First-principles data

MgV2I6 in C2/m; r2SCAN+D3(BJ); net magnetic moment 0.67 μB per atom
orthorhombic TiNb2Mo3 in Cmm2, No. 35, +1.2% isotropic strain within the (100) plane; MACE-MPA-0 (machine-learned potential); lowest optical phonon at the zone centre (negative if imaginary) 54.45 cm⁻¹
orthorhombic Nb3Ga in Pmmn, No. 59; HSE06; formation energy -0.17 eV per atom
cubic SrCaAuSb in F-43m, No. 216; HSE06; elastic constant C44 17.54 GPa; Poisson's ratio (Hill average) 0.263; longitudinal speed of sound in a polycrystal 3.403 km/s; transverse speed of sound in a polycrystal 1.930 km/s; elastic Debye temperature 208.3 K
rhombohedral Ba3Ta2O8 in R-3m, No. 166; r2SCAN; volume 17.5 Å³ per atom
ZrNi4Ag in F-43m, -1.2% biaxial strain in the (001) plane; r2SCAN; resistivity from phonons at 300 K (in the basal plane) 11.88 μΩ cm; resistivity from phonons at 300 K (along c) 12.48 μΩ cm; electron-phonon coupling constant λ 0.138; electrons' mean free path at 300 K 10.54 nm
orthorhombic SnGe2Si5 in Pmm2, No. 25, under biaxial strain of -3.6% in the (100) plane, other dimensions fixed; r2SCAN; lowest optical phonon at the zone centre (negative if imaginary) 67.56 cm⁻¹
IrIn2 in Fm-3m; r2SCAN; density of states within about 0.2 eV of the Fermi level 0.468 states/eV per atom; mean Fermi velocity 8.684 10⁵ m/s; Drude plasma energy (mean over directions) 6.966 eV; resistivity times mean free path, ρλ (mean over directions) 9.769 10⁻¹⁶ Ω m²